{"formula": "Bi3SbSe3", "sg": "#11", "case": "magnesium atom occupying a bismuth lattice site (Mg_Bi) (next to 1 Sb and 5 Se), 1 in 12", "xc": "HSE", "remark": "doubtful: it includes the strain energy of another functional's geometry", "substitution energy E_sub [eV]": -1.03}
{"formula": "hafnium niobium tungsten carbide HfNb3WC5", "sg": "#160", "case": "titanium atom occupying a tungsten lattice site (Ti_W), 1 in 4", "xc": "OFR2", "remark": "doubtful: it includes the strain energy of another functional's geometry", "substitution energy E_sub [eV]": -2.93}
{"formula": "NbTa2CN2", "sg": "#156", "case": "molybdenum atom occupying a niobium lattice site (Mo_Nb), 1 in 4", "xc": "MACE-MPA-0 (machine-learned potential)", "substitution energy E_sub [eV]": 0.83}
{"formula": "Ti2HfGeO8", "sg": "#8", "case": "bismuth atom occupying a titanium lattice site (Bi_Ti) (5-fold site), 1 in 6", "xc": "r2SCAN-L", "remark": "doubtful: it includes the strain energy of another functional's geometry", "substitution energy E_sub [eV]": 7.42}
{"formula": "yttrium oxide Y4O", "sg": "#221", "case": "nitrogen atom occupying an oxygen lattice site (N_O), 1 in 8", "xc": "r²SCAN", "substitution energy E_sub [eV]": 2.80}
{"formula": "wurtzite-stannite CZTS", "case": "bromine atom occupying a sulfur lattice site (Br_S) (site 1 of 3), 1 in 16", "xc": "GGA-PBEsol", "substitution energy E_sub [eV]": 0.67}
{"formula": "rubidium potassium silver phosphide RbKAgP", "sg": "#38", "case": "strontium atom occupying a rubidium lattice site (Sr_Rb), 1 in 8", "xc": "r2SCAN+SOC", "remark": "doubtful: it includes the strain energy of another functional's geometry", "substitution energy E_sub [eV]": 0.05}
{"formula": "ordered Ge0.5Si0.5O2", "sg": "#82", "case": "tin atom occupying a germanium lattice site (Sn_Ge), 1 in 5", "xc": "SevenNet-0 (machine-learned potential)", "substitution energy E_sub [eV]": 0.92}
{"formula": "ZnCu2AsS4", "sg": "#121", "case": "chlorine atom occupying a sulfur lattice site (Cl_S), 1 in 16", "xc": "r²SCAN", "substitution energy E_sub [eV]": -1.10}
{"formula": "lanthanum iridium selenide LaIr4Se8", "sg": "#166", "case": "chlorine atom occupying a selenium lattice site (Cl_Se) (site 1 of 2), 1 in 16", "xc": "PET-OMAD-S (machine-learned potential)", "substitution energy E_sub [eV]": -0.29}
{"formula": "Y-Cu-Ga compound YCu3Ga2", "sg": "#194", "case": "silicon atom occupying a gallium lattice site (Si_Ga), 1 in 12", "xc": "DFT-LDA", "remark": "doubtful: it includes the strain energy of another functional's geometry", "substitution energy E_sub [eV]": -0.40}
{"formula": "BaRu2O8", "sg": "P-1", "case": "N substituting for O (site 3 of 3), 1 in 24", "xc": "GGA-PBEsol", "remark": "doubtful: it relaxed to a cell whose proportions differ from the given one's by over 8%", "substitution energy E_sub [eV]": 2.34}
{"formula": "strontium manganese copper arsenide Sr2MnCu3As4", "sg": "#115", "case": "silicon atom occupying an arsenic lattice site (Si_As) (site 2 of 3), 1 in 16", "xc": "r²SCAN", "remark": "not the ground state", "substitution energy E_sub [eV]": 0.55}
{"formula": "PtCoO2", "sg": "R-3m", "case": "Mg substituting for Pt, 1 in 7", "xc": "HSE", "substitution energy E_sub [eV]": -2.52}
{"formula": "infinite-layer barium cuprate", "case": "selenium atom occupying an oxygen lattice site (Se_O), 1 in 16", "xc": "GGA-PBEsol", "substitution energy E_sub [eV]": 3.16}
{"formula": "mercury telluride", "sg": "#154", "case": "vanadium atom occupying a mercury lattice site, 1 in 12", "xc": "r²SCAN", "substitution energy E_sub [eV]": -0.17}